Compound	System	Theory	Remark	Result
amorphous Si2N2O surface with 1.7 NH2/nm², 3.4 OH/nm² and 3.4 NH/nm²	etch step (*N)(*O)2Si(NH2) + HF(g) + HF(g) → (*N)(*O)SiF(NH2) + *OH + HF(g) (HF breaking the Si-O back bond, with a second HF as the proton's relay), reacting Si: initial d(Si-O) = 1.63, 1.64 Å, d(Si-N) = 1.71, 1.72 Å, 1.63 Å bond broken, 1.18 nm² supercell	r2SCAN+rVV10	its edge-sharing tetrahedra may be unusually reactive; one patch of a glass that a learned potential made; one site of one small amorphous model; the surface is metastable, as it has a lower form	zero-point correction to the reaction energy (from the separated reactants to the separated products) 0.12 eV
isolated Co atom adsorbed on Ta(110) covered by two pseudomorphic Mo overlayers	-	transition-state theory on r2SCAN+rVV10	not checked against measurements; the added element's arrangement is assumed	rate per path of hopping in the easiest direction (25 °C) 160000 s⁻¹; rate per path of hopping in the easiest direction (100 °C) 4.2e+06 s⁻¹; rate per path of hopping in the easiest direction (250 °C) 1.8e+08 s⁻¹; rate per path of hopping in the easiest direction (400 °C) 1.5e+09 s⁻¹
2H-AlN	Ca_Al-Hf_Al pair, most favourable atomic arrangement for each defect charge	DD-r2SCAN	not checked against measurements	lowest principal value of the elastic dipole (positive if it expands the crystal) (charge 0) 20.0 eV; middle principal value of the elastic dipole (positive if it expands the crystal) (charge 0) 31.9 eV; highest principal value of the elastic dipole (positive if it expands the crystal) (charge 0) 31.9 eV
reaction of H3O⁺(aq) with the Al2O3 model cluster AlCl2(H2O)-OAl(OH)2(H2O) that hydrolyzes the Al–O bond	hydrolysis reaction, 3 additional explicit waters, etchant concentration 1 mol/L	ωB97M-V/SMD//B3LYP-D4	this method missed its lab check; includes the metal's uptake of water; the metal may hold too few waters; forms with a further bridge, which can be much lower, were left out	electronic energy of the reactant complex relative to the separated reactants -141.1 kJ/mol; electronic energy of the transition state relative to the separated reactants (Al-O breaks) -98.9 kJ/mol; electronic energy of the product complex relative to the separated reactants -112.7 kJ/mol